DFT results

formula; symmetry; case; theory; remark; calculated band gap [eV]
Te2Se; R3m, no. 160; -; GLLB-SC; -; 0.85
CdK2GeSe4; I-42m, no. 121; -; B1WC; -; 2.79
SnHgAgCuS4; I-4, no. 82; -; PBE0-1/3; -; 2.17
CdZnPt8Co2; I4/mmm, no. 139; at a pressure of 10 GPa; HSE06 hybrid DFT; -; 0.00
GaCdSbSe; R3m, no. 160; -2% equibiaxial strain in (0001); r²SCAN0; -; 1.69
AlInTe2; I222; -; HSE06 hybrid DFT; -; 0.20
GeSi3; P2/m; -0.5% biaxial strain in the (010) plane; DFT (PBEsol); doubtful: the gap is so narrow that the bands may be crossed or inverted; 0.13
ZnHg4S4Te; Imm2, no. 44; -; HSE06 hybrid DFT; -; 0.19
Pt5Ta; C2/m, no. 12; -1.5% equibiaxial strain in (001); DFT (PBEsol); -; 0.00
SnTa; Cmmm, no. 65; -; HSEsol; -; 0.00
NaLa2TaO6; P21/c; +1.5% shear strain between [010] and [100]; r2SCAN meta-GGA; -; 4.54
HfTa3Rh4; Cm; -0.8% biaxial strain in the (001) plane; HSE06 hybrid DFT; -; 0.00